Computed values

According to HSE, nitrogen vacancy near the interface of (0001)-oriented GaN with Al2O3 (in GaN, 6.2 Å from interface 2 (GaN (000-1), N face, against Al2O3), 4 Ga neighbours) (remark: one site in one model; this method missed its lab check) has an isotropic 69Ga hyperfine splitting constant of the atom bearing the most spin density, in the +2 charge state of 51.2 MHz.

According to r²SCAN on r²SCAN+rVV10 geometries, a C atom (bonded to 2 C and O) of intact adsorbed hexafluoroacetylacetone (enol) on clean, dimerized Si0.5Ge0.5(100) with p(2x2) dimer buckling (surface coverage 0.82 nm⁻²) (remark: one random arrangement of the alloy) has an atoms-in-molecules (AIM) charge on C in the ground state of 0.62 e.

According to harmonic transition-state theory on rev-vdW-DF2, the reaction Al(CH3CH(CH2)CH3)3* → Al(CH3CH(CH2)CH3)2* + CH3CH(CH2)CH3* on Al-terminated θ-CuAl2(001) precovered with 15.9 Al per nm² (periodic surface cell of 1.83 square nanometres) (remark: this method missed its lab check on clean surfaces' barriers; the surface itself rearranges; a bond is so stretched that an adsorbate may be little more than its pieces; an adsorbed state may be short-lived; no saddle was found on the path; may be too fast, as any rise to the separated fragments isn't counted) has a log10 of the rate constant of the forward reaction in s⁻¹ at 200 °C of 13.0, a log10 of the rate constant of the forward reaction in s⁻¹ at 300 °C of 13.1 and a log10 of the rate constant of the forward reaction in s⁻¹ at 400 °C of 13.1.

According to PBE0-D3(BJ)//ωB97X-D3(BJ), the electron-impact fragmentation of AuCl2 gas into the cation AuCl⁺ and the atomic anion Cl⁻ (remark: not checked against measurements) has a 0 K thermochemical limit for the reaction of 9.40 eV.

At the r²SCAN+rVV10 level, Ca-substituted m-phase Hf0.25Zr0.75O2 (P21/c) with a Ca cation fraction of 3.12% and a compensating O-vacancy fraction of 1.56% (σ = 0, single SQS configuration, Zr24Hf7CaO63) shows a mean BEC of Ca of 2.55 e, a mean BEC of Zr of 5.24 e, a mean BEC of Hf of 5.20 e and a mean BEC of O of -2.62 e.

According to GGA-PBEsol, Cl substituting for Al at the Σ9 (221)[1-10] symmetric tilt grain boundary in CsCl-type NiAl (one solute atom per 0.74 nm²) (remark: not checked against measurements) has a segregation energy at the most stable site, relative to a substitutional site in bulk NiAl (negative = favorable segregation) of -1.50 eV.

According to scalar-relativistic r²SCAN, an isolated pair of neutral Se and Sb atoms (lowest electronic state found) has a relative energy E_rel of the second-lowest vs. the lowest electronic configuration found at 0.8 Å of 0.36 eV and a relative energy E_rel of the second-lowest vs. the lowest electronic configuration found at 0.9 Å of 0.94 eV.

At the optB88-vdW//rev-vdW-DF2 level, CH3CCH2(ads) on Si-terminated TiSi2(111), C54 phase (remark: the same calculation in rev-vdW-DF2 missed its lab check) shows a reaction energy of formation from gaseous CH4 and gaseous H2 of 2.28 eV.

At the LC-ωPBE + transition-state theory with a kT/h prefactor level, the Si dangling bond with one Ge, one O and one Si neighbour near the interface of HfO2/SiO2 on (001)-oriented Si0.75Ge0.25 strained to Si (0.6 Å into the Si0.75Ge0.25 from interface 1, the upper (001) face of Si0.75Ge0.25 against SiO2, total charge 0, reaction: Si• + HF → Si-F + H) (remark: one path at one site in one model; the released atom ends up bonded, not free; an end point may not be fully relaxed; not checked against measurements) shows a log10 of the reverse-reaction rate per second with zero-point vibrational energy correction, 125 °C of -14.4 and a log10 of the reverse-reaction rate per second with zero-point vibrational energy correction, 400 °C of -3.0.

According to transition-state theory on optB88-vdW//r²SCAN+rVV10, MoO2Cl2 adsorbed on a full inhibitor layer of trimethoxy(phenyl)silane (bound by SiPh(OMe)3 → SiC8H11O2* + CH3O*; 1.1 per nm²), less one molecule per cell, on clean (100) surface of TiN (1.78 nm² periodic slab model) (remark: not checked against measurements; with estimated vibrations) has an Arrhenius parameter E_a of molecular desorption at 400 °C of 4.56 eV, a log10[k_des,mol (s⁻¹)] at 250 °C of -24.9, a log10[k_des,mol (s⁻¹)] at 400 °C of -15.1 and a log10[k_des,mol (s⁻¹)] at 550 °C of -8.9.

According to GGA-PBEsol, perovskite BaTiO3 with 1 Ti replaced by Sn in a supercell of 8 formula units (T = 0 K, single domain, constant-strain conditions, stress-free R3m geometry, pseudo-cubic c ≥ b ≥ a) (remark: the same calculation in r2SCAN+rVV10 missed its lab check; the cell is polar, so this may be a frozen ferroelectric's response) has an average static permittivity ⟨ε_s⟩ of 44.0, an ε_a(0) of 44.0, a b-axis static k value of 44.0 and a static dielectric constant along c of 44.0.

At the LAK on r²SCAN geometries level, an In atom (bonded to 5 O at 2.07 to 2.21 Å) in non-crystalline InGaZnO4 formed by cooling at 3 kelvin per picosecond (quenched structure 5, no defects) (remark: such values missed their lab check, which had only other elements; a learned potential made the glass) shows a ¹¹⁵In nuclear quadrupole coupling constant (C_Q) of 273 MHz.